DFT results

Formula & Symmetry & Method & Remark & E_f [eV/atom] & expt. \\
\hline
Pd3CuAu2In6 & R-3 & DFT (LDA) & - & -0.3 & - \\
antifluorite rubidium oxide & - & SevenNet-l3i5 (machine-learned potential) & - & -0.9 & formation enthalpy -339 kJ/mol, or -1.171 eV/atom (298 K) \\
Fe5Ru & C2/m & r²SCAN+rVV10 & doubtful: it includes the strain energy of another functional's geometry & 0.0 & - \\
Zr2VC3 & I4/mmm & MS0 & - & -0.6 & - \\
Al5As4Sb & Imm2 & PBEsol+D3(BJ) & doubtful: it includes the strain energy of another functional's geometry & -0.3 & - \\
SrLuAgSe3 & Cmcm & DFT (LDA) & - & -1.5 & - \\
Ag2PS4 & I-42m & DFT (LDA) & doubtful: it includes the strain energy of another functional's geometry & -0.2 & - \\
Sr2NiO2F2 & I4/mmm & DFT-PBEsol & - & -2.7 & - \\
Sc2ZrN & Immm & DFT-PBEsol & - & -1.0 & - \\
AcAg2BSe3S & P1 & vdW-DF2 & - & -0.8 & - \\
CaMgPd2Ge2 & P-3m1 & GAM & - & -0.5 & - \\
WPt4Al3 & P4/mmm & r²SCAN+SOC & - & -0.7 & - \\
magnesium tetraphosphide & P21/c & DFT-PBEsol & - & -0.3 & - \\
Ni2CuIn & I4/mmm & r²SCAN+rVV10 & - & -0.1 & - \\
InGa5AlAs7 & R3m & r²SCAN+SOC & - & -0.5 & - \\
CuGaGe2O6 & R3 & DFT-PBEsol & - & -1.5 & - \\
Na2BaP2 & I4/mmm & PET-OMAD-S (machine-learned potential) & - & -0.6 & - \\
SnAs3 & Pmm2 & RPA@r²SCAN & doubtful: it includes the strain energy of another functional's geometry & 0.0 & - \\
HfMoSe2Te2 & P-3m1 & SCAN+rVV10 & - & -0.8 & - \\
Ta4CN & C2/m & DFT-r2SCAN & - & -0.8 & - \\
Sn2GeS3Se3 & P3m1 & rVV10 & - & -0.3 & - \\
MgPbSn2Te4 & P2/m & rev-vdW-DF2 & - & -0.4 & - \\
Nb3Ru6Mn2Fe & Immm & PET-OMat-S (machine-learned potential) & - & -0.1 & - \\
V2CGe & P63/mmc & DFT-HSE06 & doubtful: it includes the strain energy of another functional's geometry & -0.6 & - \\
Si2Ge3C & Cm & r²SCAN+SOC & - & 0.2 & - \\
lithium arsenide & Fm-3m & DFT-r2SCAN & - & -0.8 & Li3As (P63/mmc): formation enthalpy -340 kJ/mol \\
Pd5Al3 & Cmmm & DFT-r2SCAN & - & -0.8 & - \\
Fr2RhF5 & P4/mmm & r²SCAN+D3(BJ) & - & -2.4 & - \\
In3Ga2As5 & R3m & DFT (LDA) & - & -0.2 & - \\
Pt5In & P-62m & DFT-HSE06 & doubtful: it includes the strain energy of another functional's geometry & -0.3 & - \\
MgSn2Sb2 & Cmc21 & DFT-PBEsol & - & -0.1 & - \\
Cu2CdSnSSe3 & Cm & DFT-PBEsol & - & -0.4 & - \\